Simulation summary

Calculations on V3Mo3C5 [Cm, #8] with DFT (r2SCAN) yield a total magnetic moment per atom of 0.00 μB/atom. With DFT (r2SCAN), we obtain for A15 Nb3Sn a calculated electronic band gap of 0.00 eV. In experiments on it, the band gap is 0 eV (A15, a metal, no gap). Calculations on LaGdCuTiO6 [P-1, #2] with derived from displacements and Berry phases for the dielectric response (r2SCAN+U) yield a mean wavenumber of the polar vibrational modes of 169 cm-1. With DFT (r2SCAN), we obtain for Mg4SnAs2Se3 [I-4m2, #119] a ΔE_f of -1.04 eV atom⁻¹. With DFT (r2SCAN), we obtain for LiC6 [Cmmm] a bulk modulus B of 169 GPa. With DFT-PBEsol, we obtain for Zr2Ge [I4/mcm, #140] a bulk modulus B of 130 GPa. With r2SCAN with the gap of HSE06, with independent particles, we obtain for Ag3SnGe3SiP6 [Fmm2, #42] a film extinction coefficient at 365 nm of 2.47 and a n_film(365 nm) of 4.06. Calculations on TaFeRuIn [F-43m] with DFT (r2SCAN) yield a total magnetic moment per atom of 0.00 μB/atom.